Calculated properties

compound  symmetry  case  method  remark  result
amorphous InGaZnO4  -  In atom (bonded to 5 O; 3.90 Å from the defect) at an O vacancy holding one H (charge -1; as H on metal; the missing O was bonded to 1 In, 1 Ga and 2 Zn; nearest metals Ga at 2.0 Å, In at 2.1 Å, Zn at 2.3 Å, Zn at 2.4 Å and In at 3.6 Å)  DFT-r2SCAN  not checked against measurements; a learned potential made the glass; it may ionize in a larger cell; metals trap two of the electrons, and in HSE06 such forms are almost never as stable as charge +1; without the cell's charged background, about 0.2 eV higher per unit of positive charge; with the core hole its sign may differ  initial-state In 1s binding-energy shift (relative to its element's mean in the defect-free film) -0.16 eV; initial-state In 1s binding-energy shift (relative to the same atom without the defect) -0.32 eV
gas-phase reaction GeMe3(OPh) → GeMe3 + OPh  -  -  r2SCAN-D4//PBE0-D3(BJ)  not checked against measurements  bond dissociation enthalpy at 298 K 306.8 kJ/mol
zinc telluride  No. 216  1/2[1-10](111) slip, shuffle set, p = 10×10²⁰ cm⁻³  DFT-r2SCAN  not checked against measurements  unstable stacking fault energy (also relaxed sideways) 652 mJ/m²; fraction of the slip at the energy's maximum (also relaxed sideways) 0.5
H-terminated 4H-SiC(000-1)  -  reaction SiH3(g) + H* → SiH4(g) (abstraction by a radical) at a surface C atom, in-plane supercell area of 0.98 nm²  HSE06-D3(BJ)//r2SCAN+rVV10 with a CCSD(T) cluster correction  r2SCAN+rVV10 missed its lab check on barriers  activation barrier (from the adsorbed state) 0.67 eV; transition-state energy (relative to the separated reactants) 0.45 eV; reverse barrier (from the adsorbed products) 0.20 eV; overall barrier (largest rise from any state to a later one, desorption included) 0.67 eV
gas-phase reaction ZrCp(OEt)3 → ZrCp(OEt)2 + OEt  -  -  a collision-limit estimate on CCSD(T)//PBE0-D3(BJ)  not checked against measurements  log10 of an upper bound on the high-pressure rate constant in s⁻¹ (200 °C) -29.5; log10 of an upper bound on the high-pressure rate constant in s⁻¹ (300 °C) -20.8; log10 of an upper bound on the high-pressure rate constant in s⁻¹ (400 °C) -14.6
gaseous SnH2(OMe)2  -  name: dihydridodimethoxotin  CCSD(T)//ωB97X-D3(BJ)  not checked against measurements  vertical ionization energy 10.10 eV; adiabatic ionization energy 9.31 eV; adiabatic electron affinity 0.34 eV; anion vertical detachment energy 2.09 eV
(101) surface of α-cristobalite SiO2 with 4.9 Q³ silanols/nm²  -  loss peak (mostly the O-H stretch of weakly hydrogen-bonded OH bonded to Si) in the infrared difference spectrum (after less before, reacting groups only, field normal to the surface, 20 cm-1 line width) of the step O-H* + Si(nPr)Cl3 → O-SiCl3* + C3H8, in-plane cell area of 1.6 nm²  r2SCAN+rVV10  such values missed their lab check in r2SCAN+rVV10; the product may have lower forms  harmonic wavenumber 3697 cm-1
m-hafnium oxide  -  nickel at an interstitial site, charge -1, spin 1/2, about C1 symmetry, nucleus: Ni with 3 O at 1.94 to 2.14 Å and 5 Hf at 2.56 to 2.71 Å, part of the defect and with the most spin  DFT-HSE06  this charge is never the stable one  net spin on the atom (in its Voronoi cell) 0.663 electrons; net s spin on the atom (in its PAW sphere) 0.020 electrons; net p spin on the atom (in its PAW sphere) 0.008 electrons; net d spin on the atom (in its PAW sphere) 0.623 electrons
wurtzite-type Al0.67Sc0.33N with indium substituted on 2.08% of the cation sites  -  zero pressure, one Al31Sc16InN48 SQS  DFT-PBEsol  -  longitudinal sound speed along c at open circuit 8.33 km/s
α-quartz GeO2  P3121  vacancy of Ge, charge -4, atom: Ge with 5 O at 1.78 to 1.92 Å and 1 Ge at 2.69 Å, 1.9 Å from the defect  r2SCAN ΔSCF  such values missed their lab check  final-state (screening) part of the Ge 2p shift (relative to the perfect crystal) -0.09 eV
silicon  -  beryllium at an interstitial site, lowest-energy configuration for each charge state  DFT-r2SCAN  -  transition level above valence band (+2/+1) 0.11 eV; pressure coefficient of the transition level's height above the valence band (+2/+1) 5 meV/GPa; pressure coefficient of the transition level's depth below the conduction band (+2/+1) -23 meV/GPa
D022 Al3Nb(112) / 7.3 Cl atoms per nm² / D022 Al3Nb(112) junction  -  listed from the bottom up, close-packed rows parallel, the two leads twinned  LAK + Landauer transport  the same calculation in r2SCAN missed its lab check on sharp joins of pure metals; an idealized interface; sensitive to the cell, as the crystal has few channels  specific resistance 32.2 fΩ m²; mean electron reflection probability 75.8 %; Landauer conductance per area 0.02350 ×10¹⁵ S/m²
isolated system of one neutral manganese atom and one neutral zirconium atom  -  lowest-energy spin-unrestricted solution found  scalar-relativistic r2SCAN  -  expectation value of S² (0.25 Å apart) 0.76; expectation value of S² (0.3 Å apart) 3.76; expectation value of S² (0.35 Å apart) 3.76; expectation value of S² (0.4 Å apart) 3.76; expectation value of S² (0.45 Å apart) 3.76; expectation value of S² (0.5 Å apart) 0.85
rutile TiO2 supercell (8 formula units) with 1 Hf substituting for Ti  -  (101)-oriented film, in-plane lattice parameters fixed to those of MoO2, space group P1  DD-PBE0 on r2SCAN+rVV10 geometries  not checked against measurements; for one orientation of the dopants  calculated band gap 3.46 eV
outward diffusion of O at the Ru(10-10) surface  -  1.4 O atoms/nm², from its most stable site up to 2.15 Å deep to that on the surface  rev-vdW-DF2 + harmonic transition-state theory  -  log10 of the rate constant in s⁻¹ (200 °C) 11.9; log10 of the rate constant in s⁻¹ (300 °C) 12.1; log10 of the rate constant in s⁻¹ (400 °C) 12.3
amorphous HfSiO4  -  one triplet O2 molecule, at one cell's lowest site, centred 2.65 Å from the nearest atom of the undisturbed glass, closest contact O to O 2.74 Å  r2SCAN on r2SCAN+rVV10 geometries  not checked against measurements; a learned potential made the glass; the search can miss sites where the gas takes an electron or reacts  solution energy (from the free gas, negative if bound) 0.11 eV
V_O plus 2 N replacing 2 neighboring O, near the a-Al2O3/a-In3GaZn2O8 heterointerface  -  at a depth of 0.4 Å in amorphous In3GaZn2O8 from interface 1  DFT-r2SCAN  one site in one model; one charge is only metastable; the glass itself may hold the carrier; includes a wider rearrangement of the stack; the same calculation in HSE06 missed its lab check  transition level above valence band of amorphous In3GaZn2O8 (+1/0) 1.21 eV
the gas-phase dissociative electron attachment e⁻ + TaOI2 → TaOI⁻ + I  -  -  ωB97M-V//ωB97X-D3(BJ)  not checked against measurements; includes a large, rough spin-orbit shift  thermochemical threshold energy at 0 K 1.71 eV
titanium nitride  No. 225  [110] tensile deformation with full transverse and shear relaxation  DFT-r2SCAN  this method missed its lab check; in r2SCAN an instability sets in before the peak  ideal tensile strength (first peak of the true stress) 55.6 GPa; ratio of the ideal strength to the Young's modulus 0.115
dissociative electron capture by MoCl5(NH2) in the gas phase giving MoCl5 + NH2⁻  -  -  ωB97M-V//ωB97X-D3(BJ)  not checked against measurements  thermochemical threshold energy at 0 K 0.56 eV
the gas-phase reaction Hf(NMe2)3(OtBu) → Hf(NMe2)3(OH) + Me2C=CH2  -  -  transition-state theory on r2SCAN-D4//PBE0-D3(BJ)  not checked against measurements  log10 of the high-pressure rate constant in s⁻¹ (200 °C) -12.6; log10 of the high-pressure rate constant in s⁻¹ (300 °C) -8.0; log10 of the high-pressure rate constant in s⁻¹ (400 °C) -4.8
surface reaction CH3C(O)O(ads) + O(ads) → CH2C(O)O(ads) + OH(ads) on Ni(111)  -  -  rev-vdW-DF2  not checked against measurements  reaction energy (each species adsorbed separately) 0.79 eV
zinc blende GaN with Ca on 4.17% of the cation sites and Ta on 2.08% of the cation sites  -  stress-free, one quasi-random Ga45Ca2TaN48 cell  HSE06 on r2SCAN+rVV10 geometries  not checked against measurements  highest filled level relative to the wurtzite phase's (aligned at the anions) 0.42 eV; lowest empty level relative to the wurtzite phase's (aligned at the anions) -0.19 eV
AlCl3 adsorbate on an AlN(10-10) slab whose top Al each carry one F and whose top N each carry one H  -  undissociated, 1.08 molecules/nm²  r2SCAN+rVV10  not checked against measurements; counts from the monomer, though the vapour can be largely dimers  adsorption energy (negative if bound) -1.40 eV